First-principles data

We ran r2SCAN with HSE06 band edges on interstitial Mo in Si2ON2 [Cmc21] (in the growth that favours it most, with chemical potentials relative to the elements of 0 eV for Mo) (remark: a lower state may be missing; not checked against measurements) and found that its formation energy with Fermi level at valence band top (charge +1) is 2.44 eV, its formation energy with Fermi level at valence band top (charge 0) is 6.43 eV, its formation energy with Fermi level at valence band top (charge -1) is 10.68 eV, its formation energy with Fermi level at valence band top (charge -2) is 16.25 eV and its formation energy with Fermi level in mid gap is 5.74 eV.

We ran r2SCAN with HSE06 band edges on Er on Ti's site in anatase TiO2 [I41/amd] (in the growth that favours it most, with chemical potentials relative to the elements of -8.29 eV for Er and -7.8 eV for Ti) (remark: the guest's 4f shell is frozen; not checked against measurements) and found that its formation energy with Fermi level at valence band top (charge -1) is 3.79 eV and its formation energy with Fermi level in mid gap is 1.97 eV.